Calculated properties

Crystal, Space group, System, Method, Remark, Result
chalcopyrite-type CuN2P, -, "(001) biaxial strain, ε = -2.4%", PET-MAD-S 1.6 (machine-learned potential), -, mean atomic volume 9.3 Å³ per atom
Cu2Ga2HfZr, No. 187, ordered P-6m2 structure with 75% unlike-atom pairs, PET-OMAD-S (machine-learned potential), "doubtful: the cells may differ in a second way, such as a distortion that only some of them made, so their differences needn't come from the stated change", relative energy vs. the P-6m2 ordering with 50% heteroatomic pairs -8.326 meV per atom
CNVZr, No. 160, under uniaxial strain of -1% in the [0001] direction, GGA-PBEsol, -, DOS within ~0.2 eV of EF 0.445 states/eV per atom; mean Fermi velocity ⟨vF⟩ 4.101 10⁵ m/s; strain energy Es 1.349 meV per atom; σ_uniaxial (tensile > 0) -4.136 GPa
NiPtTi, No. 74, under 4.5 GPa pressure, GGA-PBEsol, -, mean atomic volume 13.6 Å³ per atom